DFT results

compound, space group, functional, "electrons per atom (filled shells, Ta 5d)", "band centre from the Fermi level (filled shells, Ta 5d) [eV]", "electrons per atom (filled shells, Nb 4d)", "band centre from the Fermi level (filled shells, Nb 4d) [eV]", "electrons per atom (filled shells, Se 4p)", "band centre from the Fermi level (filled shells, Se 4p) [eV]"
ordered Ta4.5Nb0.5Se0.5S1.5, P4mm, r2SCAN+rVV10, 4.0, -2.32, 4.3, -3.05, 4.3, -5.10